Calculations on CoFe (P-6m2) (+2% uniaxial strain along [0001]) with LDA (remark: doubtful) yield a DOS near E_F (about ±0.2 eV) of 1.890 states/eV per atom, a Fermi velocity averaged over the Fermi surface of 2.447 10⁵ m/s, an elastic strain energy of 6.991 meV per atom and a σ_uniaxial (tensile > 0) of 10.17 GPa. With LDA, we obtain for NiAs-type titanium arsenide a DOS near E_F (about ±0.2 eV) of 0.810 states/eV per atom and a Fermi velocity averaged over the Fermi surface of 2.741 10⁵ m/s. With GFN1-xTB (tight binding), we obtain for silicon carbide (P-6m2) a DOS near E_F (about ±0.2 eV) of 0.405 states/eV per atom, a Fermi velocity averaged over the Fermi surface of 5.685 10⁵ m/s and an energy relative to the P3m1 phase of 1355 meV per atom. Calculations on Re1 Se4 W1 (P-6m2) with vdW-DF-cx yield a DOS near E_F (about ±0.2 eV) of 0.559 states/eV per atom. Calculations on Al1 Au1 In2 Sb4 (P-4m2) with vdW-DF-cx yield a DOS near E_F (about ±0.2 eV) of 0.426 states/eV per atom. Calculations on BaIn4Sn3 (P4/mmm) with SCAN yield a DOS near E_F (about ±0.2 eV) of 0.540 states/eV per atom. With LDA+SOC, we obtain for SiGa (P63/mmc) a DOS near E_F (about ±0.2 eV) of 0.416 states/eV per atom and a Fermi velocity averaged over the Fermi surface of 12.06 10⁵ m/s. With rSCAN, we obtain for Mo2 N3 Ti1 (P-3m1) (P = 1.5 GPa) a DOS near E_F (about ±0.2 eV) of 0.465 states/eV per atom.